First-principles data

r²SCAN gives a neutral missing Nb atom in Ti3NbC2 (space group Imm2) (pure-element reservoirs, 24-atom supercell) an energy of formation of 4.31 eV.
r²SCAN predicts that a neutral missing Sn atom (site 4 of 5) in CdSn5S6 (space group Pm) (pure-element reservoirs, 24-atom supercell) (remark: doubtful: it includes the strain energy of another functional's geometry) has an energy of formation of 1.23 eV.
GGA-PBE gives a neutral Ba vacancy in BaSrSi4 (space group P2/m) (24-atom cell, from the pure elements) (remark: doubtful: it includes the strain energy of another functional's geometry) an energy of formation of 2.61 eV.
GGA-PBE predicts that a neutral Si-on-C antisite in CSi7 (space group Amm2) (32-atom cell, C-rich) has an energy of formation of -1.96 eV.
r²SCAN predicts that a neutral missing N atom (site 2 of 8) in ordered Si2.5Ge0.5N4 (space group Pm) (pure-element reservoirs, 28-atom supercell) (remark: doubtful) has an energy of formation of 5.63 eV.
SevenNet-0 (machine-learned potential) predicts that a neutral N interstitial in rock-salt titanium nitride (space group Fm-3m) (32-atom cell, Ti-rich growth conditions) has an energy of formation of 6.53 eV.
GGA-PBEsol predicts that neutral antisite In on the P sublattice (site 2 of 4) in ordered In0.75Ga0.25P (space group R3m) (pure-element reservoirs, 32-atom supercell) (remark: doubtful) has an energy of formation of 2.15 eV.
GGA-PBEsol gives a neutral missing O atom in anatase hafnium oxide (30-atom cell, O-rich growth conditions) (remark: doubtful: it includes the strain energy of another functional's geometry) an energy of formation of 6.84 eV.
rev-vdW-DF2 predicts that a neutral Te vacancy (site 3 of 4) in WMo3Te8 (space group Pmm2) (24-atom cell, from the pure elements) has an energy of formation of 2.89 eV.
GGA-PBEsol predicts that neutral antisite P on the N sublattice (site 2 of 3) in Ga2Al2N3P (space group P3m1) (pure-element reservoirs, 32-atom supercell) has an energy of formation of 2.46 eV.
r²SCAN predicts that a neutral missing O atom in silver(II) oxide (space group P42/mmc) (32-atom cell, O-rich growth conditions) has an energy of formation of 0.59 eV.
PET-OMat-S (machine-learned potential) gives a neutral N vacancy (site 6 of 6) in Y2Ga2AlInN6 (space group P1) (36-atom cell, from the pure elements) an energy of formation of 2.15 eV.
DFT-LDA gives neutral antisite Al on the Ni sublattice (site 1 of 2) in Co2Ni3Al5 (space group Cmmm) (pure-element reservoirs, 40-atom supercell) (remark: doubtful: it includes the strain energy of another functional's geometry) an energy of formation of 1.45 eV.
GGA-PBE predicts that a neutral As interstitial in ordered AlP0.25As0.75 (space group Amm2) (pure-element reservoirs, 64-atom supercell) (remark: doubtful: it includes the strain energy of another functional's geometry) has an energy of formation of 3.52 eV.
r²SCAN gives a neutral missing W atom in 2H-tungsten diselenide (24-atom cell, W-rich growth conditions) (remark: doubtful: it includes the strain energy of another functional's geometry) an energy of formation of 4.95 eV.
GGA-PBEsol gives a neutral missing O atom (next to 2 Hf and 1 Ti) in Hf2TiVO8 (space group P2/m) (pure-element reservoirs, 24-atom supercell) an energy of formation of 5.69 eV.